We ran PET-OMat-S (machine-learned potential) on palladium(II) fluoride (P4_2/mnm, no. 136) (same cell size and shape as NiF2) and found that its wavenumber of the lowest-lying optical phonon at the Brillouin zone centre (negative if imaginary) is -127.7 1/cm.

When zinc silicon nitride (R3m, no. 160) (under biaxial strain of -1.2% in the (0001) plane) is calculated with PET-OMat-S+D3(BJ) (machine-learned potential), the wavenumber of the lowest-lying optical phonon at the Brillouin zone centre (negative if imaginary) is 158.4 1/cm.

When beta-silicon nitride is calculated with r²SCAN, the wavenumber of the lowest-lying optical phonon at the Brillouin zone centre (negative if imaginary) is 184.9 1/cm.

We ran PET-OMat-S (machine-learned potential) on an atomically thin sheet of MoSTe (both in-plane lattice constants changed by +1%) and found that its wavenumber of the lowest-lying optical phonon at the Brillouin zone centre (negative if imaginary) is 156.7 1/cm.

When Ga2PCl (R-3m, no. 166) is calculated with PET-OMat-S (machine-learned potential), the wavenumber of the lowest-lying optical phonon at the Brillouin zone centre (negative if imaginary) is -107.5 1/cm.

When ScInAl2N4 (P3m1) (-2% biaxial strain in the (10-10) plane) is calculated with PBEsol, the wavenumber of the lowest-lying optical phonon at the Brillouin zone centre (negative if imaginary) is 72.06 1/cm, the relative permittivity εr (electronic contribution, averaged over directions) is 5.924 and the mean long-wavelength refractive index is 2.434.

We ran PBEsol on half-Heusler LiAlGe and found that its wavenumber of the lowest-lying optical phonon at the Brillouin zone centre (negative if imaginary) is 293.9 1/cm.

When antiperovskite Fe3ZnN is calculated with MACE-MPA-0 (machine-learned potential), the wavenumber of the lowest-lying optical phonon at the Brillouin zone centre (negative if imaginary) is 109.7 1/cm.

We ran non-SCC DFTB (tight binding) on beta-quartz silicon dioxide and found that its wavenumber of the lowest-lying optical phonon at the Brillouin zone centre (negative if imaginary) is -50.40 1/cm.

When In2GaAs3 (I-4m2) is calculated with LDA, the wavenumber of the lowest-lying optical phonon at the Brillouin zone centre (negative if imaginary) is 50.46 1/cm.

We ran PBEsol on alpha-lithium nitride ((0001) in-plane biaxial strain of +1%, no out-of-plane cell relaxation) (remark: doubtful) and found that its wavenumber of the lowest-lying optical phonon at the Brillouin zone centre (negative if imaginary) is -79.11 1/cm, its relative permittivity εr (electronic contribution, averaged over directions) is 5.981 and its mean long-wavelength refractive index is 2.446. Experiment gives unstrained Li3N (P6/mmm) a refractive index of 2.12 (at 589 nm).

When wurtzite SiGe (P63mc) is calculated with PBEsol, the wavenumber of the lowest-lying optical phonon at the Brillouin zone centre (negative if imaginary) is 66.97 1/cm.

When Ti4Fe2O (C2/m, no. 12) is calculated with PET-OMAD-S (machine-learned potential), the wavenumber of the lowest-lying optical phonon at the Brillouin zone centre (negative if imaginary) is 79.35 1/cm.

When L10 PdNi is calculated with EAM (force field), the wavenumber of the lowest-lying optical phonon at the Brillouin zone centre (negative if imaginary) is 167.2 1/cm.

We ran PBEsol on RuSi2 (Fm-3m, no. 225) and found that its wavenumber of the lowest-lying optical phonon at the Brillouin zone centre (negative if imaginary) is 263.4 1/cm.

When HfSeS (P-3m1, no. 164) (under biaxial strain of +1.5% in the (0001) plane) is calculated with PBE+D3(BJ), the wavenumber of the lowest-lying optical phonon at the Brillouin zone centre (negative if imaginary) is 16.75 1/cm.